Calculated properties

r²SCAN+rVV10 gives an aluminum interstitial in BiIn2Te3 (Immm) a V(host + one Al atom) − V(host) of 54.4 Å³ and an Al-induced change in net cell magnetic moment (one atom added) of 0.00 Bohr magnetons.

hybrid DFT (HSE06) predicts that 2H-silver indium oxide (P63/mmc) has a theoretical band-gap energy of 1.65 eV. Experimentally, AgInO2 (R-3m) has a band gap of 2.0 eV.

hybrid DFT (HSE06) gives YAl3N4 (Cm) a theoretical band-gap energy of 3.72 eV.

DFT (r2SCAN) predicts that palladium sulfate (C2/c) has a cell volume per atom of 14.2 A^3/atom.

r²SCAN+rVV10 gives Hg2CdTe3 (Imm2) a theoretical band-gap energy of 0.05 eV.

DFT (r2SCAN) predicts that Sm2PdGa3 (Cm) has an E_form of -0.84 eV/atom.

r²SCAN+rVV10 predicts that B2 FeCo (Pm-3m) has a rigidity modulus of 122 GPa and a Young's modulus (Y) of 305 GPa.

DFT (r2SCAN) gives the Ti2In2N (0001) surface (R-3m) a r2SCAN E_ads(H2O, molecular) of -0.25 eV.